{"formula": "(101)-oriented Tl2SeI4 surface", "sg": "#139", "case": "11.7 Å film", "xc": "TASK", "ionization potential [eV]": 5.54}
{"formula": "H2FePO5", "sg": "#15", "case": "N_O (next to 2 H), 5% N", "xc": "HSE06", "remark": "not the ground state", "lattice parameter a [Å]": 6.702, "unit-cell parameter b [Å]": 7.859, "c [Å]": 7.410, "average distance from the dopant site to its 2 nearest neighbors [Å]": 1.039, "change in cell volume per atom [%]": -0.215}
{"formula": "ZnV2O6", "sg": "#38", "case": "Zn_V⁰ (7-fold site), 36-atom cell", "xc": "optPBE-vdW", "total magnetization of the cell [μB]": 1, "largest atomic spin magnetic moment [μB]": 1.220}
{"formula": "CsNaHgF6", "sg": "P312", "case": "(11-20) surface, 11.8 Å film", "xc": "HSE06", "remark": "doubtful: this k-mesh is coarse for a metal", "ionization potential [eV]": 8.21}